Simulation summary

At the r2SCAN+rVV10 fit to orders level, 1T-CrTe₂ (P3̄m1, No. 164) (transition: Curie) shows a TC^MFA (total-energy mapping) of 569 K, a Curie–Weiss temperature ΘCW from exchange parameters fitted to magnetic orderings of 569 K, a magnon band width W_mag (fit to spin configurations) of 153 meV and a spin wave stiffness coefficient from exchange constants fitted to spin configurations of 384 meV Å².